1. Ge₄Mo₃Si₄W (space group No. 107): DFT-PBE (remark: doubtful: it includes the strain energy of another functional's geometry) energy of mixing from WGeSi and MoGeSi in the I4mm structure -0.747 meV/atom